* surface reaction MoO₂Br₂_ads → MoO₂Br_ads + Br_ads on Mo(321) with 12.6 × 10¹⁴ cm⁻² of preadsorbed NH, A = 1.11 nm²: rev-vdW-DF2 (remark: this method missed its lab check on clean surfaces' barriers) energy of the transition state relative to the gas-phase reactant -3.50 eV
* *IrF₆ → *IrF₅ + *F on Ir(111) predosed with boron to 21.3 atoms nm⁻², A = 1.03 nm²: RPBE//rev-vdW-DF2 (remark: the surface itself rearranges; the search may have missed a lower arrangement of the layer) energy of the transition state relative to the gas-phase reactant -3.78 eV
* reaction Rh(cod)(Cp)* → Rh(cyclo[CCH2CH2CHCHCH2CH2CH])(Cp)* + H* on Rh(211) precovered with 7.9 O per nm², 1.78 nm² cell, cod: 1,5-cyclooctadiene: rev-vdW-DF2 (remark: this method missed its lab check on clean surfaces' barriers; the barrier may be too high, as the path starts above the reactants' lowest state; the layer rearranges into a higher form than its reference, and a lower one may exist) energy of the transition state relative to the gas-phase reactant -0.14 eV, energy of the transition state less that on the clean surface, both relative to the gas 2.69 eV
* AlH(CH₃)₂* → Al(CH₃)₂* + H* on Cl-precovered, Al-terminated Al₃Ta(110) (8.6 Cl/nm²), A = 1.4 nm²: optB88-vdW//rev-vdW-DF2 (remark: the same calculation in rev-vdW-DF2 missed its lab check on clean surfaces' barriers; the layer has a lower arrangement that the search missed; the surface itself rearranges; counts from the reactant's rearranged layer; may include a further rebuilding of the surface; the barrier may be too low, as DFT didn't follow the whole path) energy of the transition state relative to the gas-phase reactant -0.99 eV
* the reaction C2H2* → 2 CH* on Al-terminated θ-CuAl2(001) precovered with 5.5 N per nm², 1.46 nm² cell: rev-vdW-DF2 (remark: this method missed its lab check on clean surfaces' barriers; the barrier may be too high, as the path starts above the reactants' lowest state; the surface itself rearranges; the layer rearranges into a higher form than its reference, and a lower one may exist; any barrier to entering the layer is left out) energy of the transition state relative to the gas-phase reactant -1.15 eV
* elementary step (CH₃)₃CNH₂* ⟶ CH₃C(CH₂)(CH₃)NH₂* + H* on a Ru(0001) surface precovered with 2,4-dimethylpentadienyl (C7H11) at 1.3 nm⁻², 1.59 nm² cell, dmpd: 2,4-dimethylpentadienyl: RPBE//rev-vdW-DF2 (remark: any barrier to entering the layer is left out) energy of the transition state relative to the gas-phase reactant 0.92 eV
* reaction Ni(CH2CHCH2)(Cp)* → Ni(CH2CHCH)(Cp)* + H* on Ni/Si-terminated NiSi(111) precovered with 2.6 N(CH3)2 per nm², A = 1.16 nm²: r2SCAN+rVV10//rev-vdW-DF2 (remark: the same calculation in rev-vdW-DF2 missed its lab check on clean surfaces' barriers; the layer rearranges into a higher form than its reference, and a lower one may exist; the barrier may be too low, as DFT didn't follow the whole path; any barrier to entering the layer is left out) energy of the transition state relative to the gas-phase reactant -0.16 eV
* reaction Ru(Me-amd)2(CO)2* → Ru(CH3NC(CH3)NCH2)(Me-amd)(CO)2* + H* on Al-terminated RuAl(100) precovered with 1.9 CH3CH(CH2)CH3 per nm², 1.61 nm² cell, Me-amd: N,N'-dimethylacetamidinate: optB88-vdW//rev-vdW-DF2 (remark: the same calculation in rev-vdW-DF2 missed its lab check on clean surfaces' barriers; any barrier to entering the layer is left out) energy of the transition state relative to the gas-phase reactant -1.67 eV
* reaction Ni(iPr-amd)2* → Ni(iPr-amd)* + iPr-amd* on Al/Ni-terminated NiAl(110) precovered with 1.8 CH3CH(CH2)CH3 per nm², 1.64 nm² cell, iPr-amd: N,N'-diisopropylacetamidinate: rev-vdW-DF2 (remark: this method missed its lab check on clean surfaces' barriers; the barrier may be far too high, as the path may not begin at the reactant's lowest pose; the surface itself rearranges; the layer rearranges into a higher form than its reference, and a lower one may exist; any barrier to entering the layer is left out) energy of the transition state relative to the gas-phase reactant -0.17 eV
* reaction Al(CH₃)₂Cl* → Al(CH₃)Cl* + CH₃* on Al/Co-terminated CoAl(110) precovered with 6.6 Cl per nm², A = 0.91 nm²: optB88-vdW//rev-vdW-DF2 (remark: the same calculation in rev-vdW-DF2 missed its lab check on clean surfaces' barriers; the program warned about an electronic state; the layer rearranges into a higher form than its reference, and a lower one may exist; any barrier to entering the layer is left out) energy of the transition state relative to the gas-phase reactant -0.05 eV
* reaction Ti(N(CH3)2)3(Cp)* → Ti(CH3NCH2)(N(CH3)2)2(Cp)* + H* on Si-terminated C49-TiSi2(021) (axes a < c < b): RPBE//rev-vdW-DF2 energy of the transition state relative to the gas-phase reactant 0.87 eV
* reaction Ni(CH₂CHCH₂)₂* → Ni(CH₂CHCH₂)(CH₂CHCH)* + H* on Ni-terminated δ-Ni₂Si(100) (axes b < a < c) precovered with 2.9 CH₂CHCH₂ per nm², A = 1.05 nm²: RPBE//rev-vdW-DF2 (remark: the layer rearranges into a higher form than its reference, and a lower one may exist) energy of the transition state relative to the gas-phase reactant 2.38 eV